{"formula": "Ni4CoLa", "sg": "Cmmm, No. 65", "xc": "r2SCAN", "total magnetic moment per atom [μB per atom]": 0.54}